First-principles data

Calculations on a Ga<sub>In</sub> center (site 1 of 2) in ordered In<sub>0.75</sub>Al<sub>0.25</sub>P (I-42m, tetragonal) (substitution level 1/12) with DFT (r2SCAN) yield a lattice parameter a of 5.769 Å, a unit-cell edge length c of 11.49 Å, a mean dopant-site bond length (CN = 4) of 2.396 Å and a change in average atomic volume of -1.444 %.

With DFT (r2SCAN), we obtain for a Cl<sub>Se</sub> center in Bi<sub>2</sub>Sc<sub>2</sub>K<sub>2</sub>Se (I4/mmm, tetragonal) (substitution level 1/5) a lattice parameter a of 5.066 Å, a unit-cell edge length c of 18.03 Å, a mean dopant-site bond length (CN = 4) of 2.534 Å and a change in average atomic volume of -0.723 %.

With DFT (r2SCAN), we obtain for a Zn<sub>Al</sub> center (next to 6 Al, 5 Pt and 2 Rh) in Al<sub>4</sub>Pt<sub>3</sub>Rh (R3, rhombohedral) (substitution level 1/16) a lattice parameter a of 6.871 Å, a unit-cell edge length c of 8.412 Å, a mean dopant-site bond length (CN = 13) of 2.800 Å and a change in average atomic volume of 0.037 %.

Calculations on MgHg2ZnTe4 (P3m1) with DFT (r2SCAN) yield a lattice parameter a of 4.540 Å and a unit-cell edge length c of 14.93 Å.